The C_O-H_i associate in m-HfO2 (4-fold Hf-coordinated O site, mean distance 2.20 Å, total magnetic moment 1 μB for q = 0 and 0 μB for q = -1, metastable configuration for q = 0) was studied in DFT-HSE06 (remark: one charge is never the lowest (negative U); such barriers missed their lab check, and real ones can be far lower), where its classical barrier for electron capture at charge state 0 (configuration-coordinate diagram) equals 1.01 eV and its electron capture barrier from Marcus theory (initial charge state 0) equals 1.03 eV.

Within HISS, the Cd_Ga-V_N associate in GaN (spin-polarized, total moment 1 μB at charge state +1 and 0 μB at charge state 0) (remark: one charge is never the lowest (negative U); such values missed their lab check) is found to have a ΔE_rel at q = +1, initial geometry q = 0 of 0.84 eV, a S (q = +1, from the q = 0 geometry) of 36, an effective phonon frequency ħΩ for charge state +1 in the +1/0 configuration coordinate diagram of 20 meV, a ΔE_rel at q = 0, initial geometry q = +1 of 0.96 eV, a S (q = 0, from the q = +1 geometry) of 36 and an effective phonon frequency ħΩ for charge state 0 in the +1/0 configuration coordinate diagram of 24 meV.

Within transition-state theory on r2SCAN+rVV10, the reaction [C6H5O]* + MoO2Cl2 → Cl* + [C6H5O]MoO2Cl at a full inhibitor layer of phenol (bound by phenol + OH* → C6H5O* + H2O; 3.6 per nm²) on amorphous Al2O3 with 7.2×10¹⁴ OH/cm² (surface cell area 1.11 nm², p = 10 Pa) (remark: not checked against measurements; from a constrained structure, not a true saddle; one patch of a glass that a learned potential made; the products lie above the transition state; the slab has a lower form; with estimated vibrations) is found to have an Arrhenius activation energy for reaction from the adsorbed state (400 °C) of 0.66 eV, a log10(ν / s⁻¹) of the reaction out of the adsorbed state at 400 °C of 11.4, a log10 of the surface reaction rate constant relative to the adsorbed state, k in s⁻¹, T = 400 °C of 6.5 and a log10 of the reaction probability at 400 °C of -6.6.

Within ωB97X-D3(BJ), gaseous RuH(PF3)3 (name: hydridotris(trifluorophosphine)ruthenium) is found to have a ruthenium–hydrogen distance of 1.636 angstrom, a minimum Ru–P distance between central atom and ligand of 2.154 angstrom, a longest center-to-ligand Ru–P distance of 2.235 angstrom, a smallest ∠(H–Ru–P) of 81 °, a largest hydrogen–ruthenium–phosphorus bond angle of 177 ° and a minimum bond angle θ(P–Ru–P) of 97 °.